r²SCAN+SOC predicts that a Pb atom occupying an In lattice site in CuInTe2 (copper indium ditelluride) in I-42d (1 in 8) (remark: doubtful: it includes the strain energy of another functional's geometry) has a substitution energy of 0.95 eV.
SevenNet-l3i5 (machine-learned potential) gives a Bi atom occupying a Sb lattice site in Ca2ScSbO6 in P21/c (1 in 4) a substitution energy of 2.77 eV.
vdW-DF-cx gives Sn substituting for Ge (4-fold site) in Sr2MgAu4Ge3 in C222 (1 in 9) (remark: doubtful: it includes the strain energy of another functional's geometry) a substitution energy of -0.23 eV.
mBEEF predicts that a Ti atom occupying a Si lattice site in epsilon-FeSi-type nickel monosilicide (1 in 16) (remark: doubtful: it includes the strain energy of another functional's geometry) has a substitution energy of -0.86 eV.
r²SCAN+D3(BJ) gives a Te atom occupying a Se lattice site in HfSn2Se6 in R-3 (1 in 24) a substitution energy of 0.60 eV.
GGA-PBEsol predicts that a Sn atom occupying a Ge lattice site in beta-molybdenum digermanide (1 in 18) has a substitution energy of 0.82 eV.
DFT-LDA predicts that Ge substituting for Sb in Au2In2SnSb in P-4m2 (1 in 4) (remark: doubtful: it includes the strain energy of another functional's geometry) has a substitution energy of 0.04 eV.
vdW-DF predicts that Au substituting for Ni in NiCo2O4 in I41/amd (1 in 4) (remark: doubtful: it includes the strain energy of another functional's geometry) has a substitution energy of 2.83 eV.